formula	space group	system	method	result
Sn4BiAs2	P1	-	hybrid DFT (HSE06)	electronic density of states near the Fermi level (within about 0.4 eV) 0.127 states/eV per atom
Mg2Zn6SeSTe6	Cm	-	DFT (r2SCAN)	ΔH$_{f}$ -0.79 eV per atom
trigonal Zr$_{4}$S$_{2}$Se$_{5}$Te	P3m1, trigonal	-1% (0001) biaxial strain	r2SCAN+D3(BJ)	out-of-plane strain ε$_{⊥}$ for the (0001) orientation 0.484 %
hexagonal intermetallic YRu$_{3}$AlSn	P6/mmm, hexagonal	-	DFT (r2SCAN)	density 8.240 g/cm3; mean nearest-neighbour distance 2.638 Å; lattice parameter a 5.609 Å; lattice parameter c 7.957 Å